LuHBr in R-3m was studied in r²SCAN+rVV10, where its volume equals 18.5 Å³/atom.
Within phonons alone in PBEsol, at 300 K, Hf2InC MAX phase is found to have a mean free path of electrons at 300 K of 16.8 nm.
ZnPt(CN)4 in Cccm was studied in DFT-r2SCAN, where its volume equals 18.1 Å³/atom.
NaMgBO3 in C2/c was studied in r²SCAN+rVV10, where its magnetic moment equals 0.00 μB/atom.
Ba3NbAs3Se in Pnma was studied in r²SCAN+rVV10 with independent particles and HSE06's gap, at long wavelengths, where its long-wave birefringence by independent particles equals 0.234 and its long-wave refractive index by independent particles equals 3.02.
Within DFT-HSE06, Rb2CuSbCl6 in Fm-3m is found to have a calculated least direct gap of 2.85 eV.
LuAc2GaO6 in Fm-3m was studied in DFT-r2SCAN, where its volume equals 13.7 Å³/atom.
Within DFT-HSE06, CuZn2AlS4 in I-42m is found to have a calculated least direct gap of 3.09 eV.
Within r²SCAN+rVV10, Cu3VO4 in I-42m is found to have a density of 5.59 g/cm³, an energy above competing phases of 67 meV/atom and a cohesive energy of 4.95 eV/atom.
the lithium germanide LiGe in I4_1/a was studied in DFT-r2SCAN, where its shear modulus equals 28 GPa and its Young's modulus equals 70 GPa.
diopside-type CaMgGe2O6 was studied in DFT-r2SCAN, where its magnetic moment equals 0.00 μB/atom.
the rubidium calcium tantalum oxide RbCaTaO4 in R-3 was studied in DFT-r2SCAN, where its formation energy equals -2.96 eV/atom.
the sodium zinc selenide Na2ZnSe2 in Ibam was studied in r²SCAN+rVV10, where its calculated Kane energy of the transition across the least direct gap equals 6.50 eV.
Within DFT-r2SCAN, the magnesium copper aluminum silicide Mg3CuAl3Si2 in P-6 is found to have a volume of 17.1 Å³/atom.
the Sr-La-Cd compound SrLa5Cd2 in P4/mmm was studied in the learned potential PET-MAD, at its own relaxed structure and not DFT's, where its volume in a learned potential, at its own relaxed structure equals 33.65 Å³ per atom, its formation energy in a learned potential, at its own relaxed structures equals -0.168 eV per atom and its energy above rivals in a learned potential, at its own relaxed structures equals 15 meV per atom.
Within DFT-r2SCAN, the sodium aluminum selenide NaAlSe2 in I-42d is found to have a largest coupling of a longitudinal thickness vibration of 5.3 % and a largest longitudinal piezoelectric stress coefficient of 0.45 C/m².
the sodium lithium arsenide NaLi2As in P6_3/mmc was studied in DFT-r2SCAN, where its calculated Kane energy of the transition across the least direct gap equals 6.48 eV and its calculated height of the onset of absorption above the band gap equals 0.05 eV.
Within DFT-r2SCAN, BaSrHg4 in Immm is found to have a volume of 30.6 Å³/atom.
the lithium strontium cobalt hydride LiSr2CoH6 in Fm-3m was studied in r²SCAN+rVV10, where its volume equals 10.4 Å³/atom.
Within r²SCAN+rVV10, Ti2O3(C2O4) in P-1 is found to have a static dielectric constant of 22.9.
the potassium lanthanum ruthenium phosphide KLaRu4P4 in P4/mmm was studied in DFT-r2SCAN, where its formation energy equals -0.96 eV/atom.
the rubidium thallium chloride RbTlCl2 in Fm-3m was studied in r²SCAN+rVV10, where its lowest optical vibration at Γ equals 55 cm⁻¹, its highest vibration at Γ, with the longitudinal shift equals 178 cm⁻¹ and its mean frequency of the polar vibrations equals 65 cm⁻¹.
Within r²SCAN+rVV10, CsBi(SO4)2 in P-3 is found to have a volume of 16.6 Å³/atom.
Within r²SCAN, of the electrons alone, at long wavelengths, the samarium bismuth vanadium oxide SmBiV2O8 in I4_132 is found to have a refractive index of 2.140 and a birefringence of 0.000.